Computed values

r²SCAN predicts that Cu-site Au (Au_Cu) (site 2 of 2) in Cu2 Mg1 Zn10 (No. 2) (substitution level 1/4) (remark: doubtful: the k-mesh, or the interpolation on it, may be too coarse) has a length of lattice vector a of 5.128 Å, a cell length b of 6.463 Å and a c-axis length of 6.707 Å.
r²SCAN+D3(BJ) predicts that MoReS4 (C2/m) has a length of lattice vector a of 11.31 Å, a cell length b of 6.491 Å, a c-axis length of 6.340 Å, a D_calc of 6.157 g/cm3, an average nearest-neighbour interatomic distance of 2.350 Å and an interaxial angle β in the conventional cell of 108.0 deg.
r²SCAN gives Sn-site Si (Si_Sn) in P2 Rh5 Sn1 Y1 (No. 123) (substitution level 1/4) a length of lattice vector a of 3.995 Å, a c-axis length of 8.563 Å, a ⟨dNN⟩ (dopant site, 12-fold coordination) of 2.766 Å and a lattice volume change on a per-atom basis of -1.347 %.
r²SCAN predicts that Nb1 Sc1 Si1 (No. 139) has a length of lattice vector a of 3.875 Å and a c-axis length of 14.77 Å.
r²SCAN gives Hf-site Ta (Ta_Hf) in Ge2 Hf1 (No. 153) (substitution level 1/9) a length of lattice vector a of 5.083 Å, a c-axis length of 6.985 Å, a ⟨dNN⟩ (dopant site, 10-fold coordination) of 2.831 Å and a lattice volume change on a per-atom basis of -1.129 %.
PBEsol gives Cl6 Pu1 Rb2 (No. 164) a length of lattice vector a of 7.233 Å, a c-axis length of 5.883 Å, a D_calc of 3.910 g/cm3, an average nearest-neighbour interatomic distance of 2.785 Å and a minimum interatomic distance of 2.566 Å.
r²SCAN gives Si substituting for As in Na3AsSe3 (R3c) (1 in 4) a length of lattice vector a of 11.87 Å, a c-axis length of 8.650 Å, a ⟨dNN⟩ (dopant site, 3-fold coordination) of 2.280 Å and a lattice volume change on a per-atom basis of 0.486 %.
r²SCAN gives As-site Si (Si_As) (9-fold site) in As4 Ca1 Rh6 (No. 187) (substitution level 1/12) a length of lattice vector a of 7.213 Å, a c-axis length of 3.760 Å, a ⟨dNN⟩ (dopant site, 9-fold coordination) of 2.478 Å and a lattice volume change on a per-atom basis of -0.745 %.
r²SCAN gives P-site As (As_P) (5-fold site) in Cu1 Ir4 La2 P3 (No. 115) (substitution level 1/9) a length of lattice vector a of 4.156 Å, a c-axis length of 9.914 Å, a ⟨dNN⟩ (dopant site, 5-fold coordination) of 2.543 Å and a lattice volume change on a per-atom basis of 0.888 %.
r²SCAN gives Sc-site Hf (Hf_Sc) (14-fold site) in Pd2 Pt1 Sc4 Zn1 (No. 166) (substitution level 1/16) a length of lattice vector a of 4.663 Å, a c-axis length of 22.96 Å, a ⟨dNN⟩ (dopant site, 14-fold coordination) of 3.036 Å and a lattice volume change on a per-atom basis of 0.200 %.
r²SCAN predicts that Be1 Te5 Zn4 (No. 160) has a length of lattice vector a of 4.263 Å and a c-axis length of 52.24 Å.
r²SCAN gives Ba-site Sr (Sr_Ba) in Au3 Ba2 Sb4 Sn1 (No. 21) (substitution level 1/6) (remark: doubtful: the cells may differ in a second way, such as a distortion that only some of them made, so their differences needn't come from the stated change) a length of lattice vector a of 7.226 Å, a cell length b of 7.345 Å, a c-axis length of 10.72 Å, a ⟨dNN⟩ (dopant site, 18-fold coordination) of 3.769 Å and a lattice volume change on a per-atom basis of 0.261 %.
HSE06 gives Te-site Bi (Bi_Te) (site 1 of 3) in Mg1 Te1 (No. 160) (substitution level 1/21) a length of lattice vector a of 4.599 Å, a c-axis length of 33.38 Å, a ⟨dNN⟩ (dopant site, 4-fold coordination) of 2.909 Å and a lattice volume change on a per-atom basis of 0.631 %.
rVV10 gives Pt3 S4 Se4 Sn1 (No. 8) a length of lattice vector a of 12.21 Å, a cell length b of 3.750 Å and a c-axis length of 12.87 Å.
r²SCAN predicts that Ba2ZnAsSb (P21/m) has a length of lattice vector a of 7.891 Å, a cell length b of 4.635 Å, a c-axis length of 10.09 Å and an interaxial angle β in the conventional cell of 106.7 deg.
HSE06 predicts that Br1 Cs1 F1 (No. 139) has a length of lattice vector a of 4.355 Å, a c-axis length of 20.08 Å, a D_calc of 4.045 g/cm3, an average nearest-neighbour interatomic distance of 2.595 Å and an average distance between Cs and its 5 nearest neighbours of 3.058 Å.